formula & symmetry & functional & remark & energy relative to the R-3m structure [meV/atom] \\
\hline
P2-NaCoO$_2$ & P6$_3$/mmc & DFT-PBEsol & - & 11.15 \\
graphite (C) & P6$_3$/mmc & rev-vdW-DF2 & - & -0.56 \\
ordered PbS$_{0.5}$Se$_{0.5}$ & P4/mmm & DFT (r2SCAN) & doubtful: it includes the strain energy of another functional's geometry & 11.57 \\
Bi & P63/mmc & DFT-PBE & - & 137.1 \\